First-principles data

| Compound | Space group | Method | Remark | Formation energy from the elements [eV per atom] | measured |
|---|---|---|---|---|---|
| Sr2Rh | Fm-3m, No. 225 | WC | doubtful: it includes the strain energy of another functional's geometry | -0.09 | - |
| KNOF2 | Pnma | r2SCAN meta-GGA | - | -1.45 | - |
| LiAlH4 | I41/a | PET-OMAD-S (machine-learned potential) | - | -0.16 | LiAlH4 (monoclinic, P21/c): formation enthalpy = -0.202 eV/atom (298.15 K) |
| NbW2S3Se3 | Cm | r2SCAN+D3(BJ) | - | -0.91 | - |